- amorphous phase of InGaZnO₄ (3 K/ps quench), In atom (bonded to 6 O; 3.72 Å from the defect) at an O vacancy holding two H (charge 0; as two H on metals; the missing O was bonded to 2 In and 1 Ga; nearest metals Ga at 1.9 Å, In at 2.0 Å, In at 2.5 Å, Zn at 3.1 Å and Ga at 3.4 Å): r2SCAN (remark: such values missed their lab check, which had only other elements; a learned potential made the glass) C_Q (e²qQ/h) of ¹¹⁵In -236 MHz, quadrupole asymmetry parameter η 0.85